dissociation of gaseous SnHBr₃⁺ into SnBr₃ and H⁺; ωB97M-V//ωB97X-D3(BJ) (remark: not checked against measurements); dissociation energy D_0 6.17 eV
reaction CCHCH₂CO* + O* → CCHCHCO* + OH* on the Ru(0001) surface; r²SCAN+rVV10//rev-vdW-DF2 (remark: not checked against measurements); energy of reaction with all species adsorbed separately 0.26 eV
InCl₂(H₂O)–SbH₂ + H₃O⁺(aq) (In–Sb acid hydrolysis, InSb cluster model), 3 further explicit waters, etchant at 1 mol/L, hydrolysis; LC-ωPBE-D3(BJ)/SMD//B3LYP-D4 (remark: this method missed its lab check; the metal has fewer neighbors than in many solids, so may react far more easily than its film; the metal may hold too few waters; ωB97M-V's barriers on metals are below measured ones); Gibbs free energy of activation ΔG‡ at 25 °C for the greatest climb from the reactants or any previously reached minimum 90.2 kJ mol⁻¹; log10 of the Eyring rate constant per bond (s⁻¹) at 25 °C and 1 M etchant -3.0
BF₃* → BF₂* + F* on Ir(211); RPBE//rev-vdW-DF2; transition-state energy referenced to the vapor-phase reactant 0.63 eV